short-circuited RuAl(110)/Hf₀.₅Zr₀.₅O₂(001)/RuAl(110) capacitor with a ferroelectric Pca2_1 film, 8 cation planes thick, ordered alloy, CsCl-type RuAl strained to fit the film, abrupt single-domain model, polarization counted from cubic fluorite, with 1/2 O added and 1/2 H added for each outermost cation at its top interface, polarized away from the top interface, at the interface that the polarization points toward; r2SCAN+rVV10 (remark: not checked against measurements; the film reconstructed here); number of contacts per unit area between film Zr and electrode Ru atoms 7.6 per nm²; minimum Zr(film)–Ru(electrode) interatomic distance d_min 2.49 Å; avg. contact length, film Zr to electrode Ru 3.03 Å; number of contacts per unit area between film Hf and electrode Ru atoms 7.6 per nm²; minimum Hf(film)–Ru(electrode) interatomic distance d_min 2.59 Å; avg. contact length, film Hf to electrode Ru 3.11 Å
atomic B on the TiN(100) surface, boron in the energetically favored site, area density 1.4 nm⁻²; BEEF-vdW on rescaled rev-vdW-DF2 geometries (remark: the same calculation in rev-vdW-DF2 missed its lab check on pure metals); energy of adsorption per boron atom from BH₃ gas with 3/2 H₂ gas given off (negative for an exothermic process) 0.86 eV
barium fluoride (BaF₂) (#225), fluorite, sheared on the (111) plane in the [11-2] direction, all other stresses relaxed to zero; DFT-PBEsol; true stress in shear at 21% strain 5.41 GPa; true stress in shear at 24.5% strain 6.32 GPa
germanium (Ge), N-N pair (N(Ge)–N(Ge)), at the measured lattice, charge 0, D3d symmetry, atom: the other of the defect's two N, with 3 Ge as neighbours; DFT-r2SCAN (remark: a nearby empty level may soften the modes too much; the cell may be too small); on-site force constant along the stiffest axis (all other atoms fixed) 15.1 eV/Å²; second-largest eigenvalue of the single-atom Hessian (all other atoms frozen) 15.1 eV/Å²; on-site IFC (softest axis, other atoms fixed) 3.21 eV/Å²